Computed values

Calculations on trimanganese silicide (Mn3Si) (space group #225) with DFT (r2SCAN) yield a DOS near EF (about ±0.4 eV) of 0.858 states/eV per atom, a spin polarization near the Fermi level of 23.40 % and a largest local spin magnetic moment μ_spin of 2.833 μB. In experiments on it, the ordered moment is 0.2 μB (Heusler type, for Mn, Mn II site, approximate).